Calculated properties

We ran rev-vdW-DF2//r2SCAN+rVV10 on the etch step PF3(g) → F (on 3 Sr and 1 Ti) + PF2 (on 1 O and 2 Sr), with the surface's Ti-O, Sr-O and Sr-O parted (PF3 breaking its P-F bond) on clean SrO-terminated (001) surface of tetragonal SrTiO3 (1.21 nm² surface cell) (remark: not checked against measurements; the path starts from an adduct; the saddle covers only a later part of the step; the saddle covers only part of the step; the saddle may be that of another motion) and found that its energy barrier for the back reaction is 0.26 eV.

When the reaction BH3(g) + H* → BH2* + H2(g) (exchange with a surface group; the two bonds swap partners) at a surface Si atom at a step's edge on H-covered Si(001)-2×1 with unrebonded SB steps (4.73 nm² cell) is calculated with RPBE//r2SCAN+rVV10 (remark: not checked against measurements; a higher saddle may lie on the way; the saddle covers only a later part of the step; the saddle covers only part of the step), the reverse barrier from the adsorbed products is 0.34 eV.

We ran HISS on an In dangling bond with two As and one O back bonds near the interface between Al2O3 and In-terminated InAs(001) (0.7 Å into the InAs from interface 2, the lower cation-terminated (001) face of InAs against Al2O3, total charge +1, reaction: In-H → bare In + H in a nearby bond) (remark: one path at one site in one model; the atom ends bonded to another, not bare; may include a change elsewhere in the stack; not checked against measurements) and found that its barrier height for the reverse reaction is 1.06 eV.

When an O vacancy near the interface of monoclinic HfO2(001) on amorphous SiO2 (0.5 Å into the monoclinic HfO2 from interface 2, total charge +2, reaction: H in the O vacancy + H on a nearby anion → the vacancy + H2) is calculated with HSE06 hybrid DFT (remark: one path at one site in one model; an end point may not be fully relaxed; more than one step, with one saddle converged; not checked against measurements), the barrier height for the reverse reaction is 0.81 eV.